Calculated properties

compound, system, method, remark, mean energy of the third-lowest Sc d level in the conduction band (above the valence band edge) [eV], bottom of the third-lowest Sc d level in the conduction band (above the valence band edge) [eV], top of the third-lowest Sc d level in the conduction band (above the valence band edge) [eV], filling of the third-lowest Sc d level in the conduction band [%], share on Sc of the third-lowest Sc d level in the conduction band [%]
"InP:Sc (F-43m, [Sc] = 1.2×10²¹ cm⁻³, 6.25% of the In sublattice)", "periodic array of neutral dopants, at the undoped r2SCAN+rVV10 lattice, no spin-orbit coupling", HSE06 on r2SCAN geometries, not checked against measurements, 4.97, 4.89, 5.05, 0.0, 26